the W(CO)(N2) + CO⁺ product channel in the gas-phase dissociation of W(CO)2(N2)⁺ was studied in ωB97M-V//ωB97X-D3(BJ) (remark: not checked against measurements; unsure, as CCSD(T) disagrees; a ground state's spin is unsure), where its D(0 K) equals 9.50 eV.
Within ωB97M-V//ωB97X-D3(BJ), gas-phase fragmentation of the WHF5⁻ anion to WF5⁻ and atomic hydrogen (remark: not checked against measurements) is found to have a D(0 K) of 2.73 eV.
the gas-phase dissociation HfCl3(NHMe)⁺ → HfCl3 + NHMe⁺ (rearranged) was studied in ωB97M-V//ωB97X-D3(BJ) (remark: not checked against measurements), where its D(0 K) equals 1.31 eV.
the gas-phase dissociation Zn(OEt)2⁺ → Zn(OEt) + OEt⁺ (rearranged) was studied in ωB97M-V//ωB97X-D3(BJ) (remark: not checked against measurements), where its D(0 K) equals 0.66 eV.
Within ωB97M-V//ωB97X-D3(BJ), the gas-phase dissociation TaF5(thf)⁺ (in loosely held pieces) → TaF5 + THF⁺ (thf: tetrahydrofuran) (remark: not checked against measurements) is found to have a D(0 K) of 0.32 eV.
the dissociation of gaseous BOBr⁺ into BO and Br⁺ was studied in ωB97M-V//ωB97X-D3(BJ) (remark: not checked against measurements), where its D(0 K) equals 4.10 eV.
Within ωB97M-V//ωB97X-D3(BJ), gas-phase fragmentation of the ICN⁻ anion to CI⁻ and atomic nitrogen (parent molecule: cyanogen iodide) (remark: not checked against measurements) is found to have a D(0 K) of 8.29 eV.
the gas-phase dissociation B2Cl4⁺ → BCl2⁺ + BCl2 (parent molecule: diboron tetrachloride) was studied in ωB97M-V//ωB97X-D3(BJ) (remark: not checked against measurements), where its D(0 K) equals 1.69 eV.
the gas-phase dissociation Si(NMe2)3⁻ → Si(NMe2)2 + NMe2⁻ was studied in ωB97M-V//ωB97X-D3(BJ) (remark: not checked against measurements), where its D(0 K) equals 2.54 eV.
Within ωB97M-V//ωB97X-D3(BJ), the gas-phase dissociation Mo(CO)2(PMe3)⁻ → Mo(CO)(PMe3)⁻ + CO (remark: not checked against measurements; far from the other functionals; a ground state's spin is unsure; spin-contaminated) is found to have a D(0 K) of 2.52 eV.
Within ωB97M-V//ωB97X-D3(BJ), the gas-phase dissociation TiCl(NMe2)⁺ → TiCl⁺ + NMe2 (remark: not checked against measurements; unsure, as CCSD(T) disagrees) is found to have a D(0 K) of 3.72 eV.
the Fe + OH⁻ dissociation channel of gaseous Fe(OH)⁻ was studied in ωB97M-V//ωB97X-D3(BJ) (remark: not checked against measurements), where its D(0 K) equals 2.83 eV.